Formula & Symmetry & System & Functional & Result \\
\hline
Mo$_{3}$Ti$_{2}$Si$_{3}$ & C2/c & Hf$_{Ti}$, 1 in every 8 substituted & WC & DOS within ~0.4 eV of E$_{F}$ 0.635 states/eV per atom \\
Sn2Mo2S7Te & Cm & Se substituting for S (site 4 of 5), 1 in 28 & r2SCAN-L & DOS within ~0.4 eV of E$_{F}$ 0.415 states/eV per atom \\
AlZn$_{4}$Au$_{3}$Ca$_{2}$ & P$\bar{4}$m2 & neutral Al$_{Au}$ (8-fold site), 30-atom supercell & r2SCAN+SOC & DOS within ~0.4 eV of E$_{F}$ 0.399 states/eV per atom \\
AlGa$_{3}$Zn$_{3}$ & R$\bar{3}$ & neutral He$_{i}$, 28-atom supercell & DFT-PBEsol & DOS within ~0.4 eV of E$_{F}$ 0.289 states/eV per atom \\
Ga$_{4}$Au$_{3}$La$_{2}$Mg & P$\bar{4}$m2 & - & DFT-HSE06 & DOS within ~0.4 eV of E$_{F}$ 0.412 states/eV per atom \\
Mg3Ag4Al & R-3m & - & optPBE-vdW & DOS within ~0.4 eV of E$_{F}$ 0.267 states/eV per atom \\
In$_{5}$Ni$_{2}$Zr & C2/m & Fe$_{Ni}$, 1 in every 8 substituted & DFT-HSE06 & DOS within ~0.4 eV of E$_{F}$ 0.263 states/eV per atom; spin polarization near E$_{F}$ -4.62 %; net magnetic moment of the simulation cell (spin only) 3.006 μB; maximum site-projected spin moment 2.902 μB \\
Sr2IrCoSi2 & P-4m2 & Fe substituting for Ir, 1 in 4 & DFT-r2SCAN & DOS within ~0.4 eV of E$_{F}$ 0.536 states/eV per atom \\
FeSi$_{2}$ & P4/mmm & - & OFR2 & DOS within ~0.4 eV of E$_{F}$ 0.414 states/eV per atom \\
SnIn$_{3}$Sc$_{12}$ & P4/mmm & Cd$_{In}$ (site 1 of 2), 1 in every 6 substituted & DFT-r2SCAN & DOS within ~0.4 eV of E$_{F}$ 1.448 states/eV per atom \\
Sc2Pd5Au5 & C2/m & - & DFT-r2SCAN & DOS within ~0.4 eV of E$_{F}$ 0.301 states/eV per atom \\
Rh$_{6}$LaGe$_{4}$ & P$\bar{6}$m2 & Si$_{Ge}$ (9-fold site), 12.5% Si doping & optB88-vdW & DOS within ~0.4 eV of E$_{F}$ 0.410 states/eV per atom \\